Calculated properties

With r2SCAN+U, we obtain for NiTi2O5 (C2/c, No. 15) a net magnetization of 0.00 μB per atom. With r2SCAN meta-GGA, we obtain for Mn7Ni9 (I4/mmm, No. 139) (remark: the magnetic order is undecided) a net magnetization of 0.35 μB per atom. With r2SCAN meta-GGA, we obtain for Ca3Zn2Ge3 (Cmcm) a net magnetization of 0.00 μB per atom. Calculations on YScSe3 (Pnma, No. 62) with r2SCAN+rVV10 yield a net magnetization of 0.00 μB per atom. With HSE06 hybrid DFT, we obtain for beta-pentalithium aluminate a net magnetization of 0.00 μB per atom. Calculations on Y3Ti4O12 (Im-3m, No. 229) with r2SCAN meta-GGA (remark: the magnetic order is undecided) yield a net magnetization of 0.00 μB per atom. With rev-vdW-DF2, we obtain for Na2Mg(CO3)2 (R-3, No. 148) a net magnetization of 0.00 μB per atom. With r2SCAN meta-GGA, we obtain for Hf2NbTc3 (P4/mmm) a net magnetization of 0.00 μB per atom. With r2SCAN meta-GGA, we obtain for V2CAs (P63/mmc, No. 194) a net magnetization of 0.00 μB per atom. Calculations on strontium scandate (Cmcm, No. 63) with r2SCAN meta-GGA yield a net magnetization of 0.00 μB per atom. With r2SCAN meta-GGA, we obtain for ullmannite-type BiIrSe a net magnetization of 0.00 μB per atom. With r2SCAN+rVV10, we obtain for ScPtGa (Pnma, No. 62) a net magnetization of 0.00 μB per atom. With r2SCAN meta-GGA, we obtain for Cu4Zn3Ga2 (P4/mmm, No. 123) a net magnetization of 0.00 μB per atom. Calculations on Rb2KMoCl6 (Fm-3m, No. 225) with HSE06 hybrid DFT yield a net magnetization of 0.00 μB per atom. Calculations on Sc3Sb2Se (P-3m1, No. 164) with r2SCAN meta-GGA yield a net magnetization of 0.00 μB per atom. With r2SCAN+rVV10, we obtain for stannite Cu2ZnSiTe4 (I-42m) a net magnetization of 0.00 μB per atom. With r2SCAN meta-GGA, we obtain for rhombohedral perovskite BiAlO3 a net magnetization of 0.00 μB per atom. With r2SCAN meta-GGA, we obtain for Mg2ZnAl3 (P63/mmc) a net magnetization of 0.00 μB per atom. Calculations on Y4N2S3 (C2/m, No. 12) with r2SCAN meta-GGA yield a net magnetization of 0.00 μB per atom. Calculations on rock-salt yttrium arsenide with r2SCAN+rVV10 yield a net magnetization of 0.00 μB per atom. Calculations on Ho3Ag4Sn4 (Immm, No. 71) with r2SCAN meta-GGA (remark: 4f moments left out) yield a net magnetization of 0.00 μB per atom. With r2SCAN meta-GGA, we obtain for Sc2Ni2Cd3 (Cmmm, No. 65) a net magnetization of 0.00 μB per atom. Calculations on Li4Co3Fe(PO4)4 (Pm, No. 6) with r2SCAN+U yield a net magnetization of 0.04 μB per atom. With HSE06 hybrid DFT, we obtain for La3Cu3Bi4 (I-43d, No. 220) a net magnetization of 0.00 μB per atom. With r2SCAN+U, we obtain for calcium scandate (Fd-3m, No. 227) a net magnetization of 0.00 μB per atom. Calculations on Al2VO5 (Cmcm, No. 63) with r2SCAN+U (remark: the magnetic order is undecided) yield a net magnetization of 0.12 μB per atom. Calculations on ZnCrTi(PO4)3 (R3c, No. 161) with r2SCAN+U (remark: the magnetic order is undecided) yield a net magnetization of 0.17 μB per atom. Calculations on Cu2MgSiSeS3 (Pmn21, No. 31) with HSE06 hybrid DFT yield a net magnetization of 0.00 μB per atom. With r2SCAN meta-GGA, we obtain for Ca5Hg3 (I4/mcm) a net magnetization of 0.00 μB per atom. Calculations on Ce4Fe3B6 (R-3m, No. 166) with r2SCAN meta-GGA yield a net magnetization of 0.00 μB per atom. With HSE06+D3, we obtain for zirconium diiodide (R3m, No. 160) a net magnetization of 0.00 μB per atom. Calculations on CsNa2BN2 (I4/mmm) with HSE06 hybrid DFT yield a net magnetization of 0.00 μB per atom.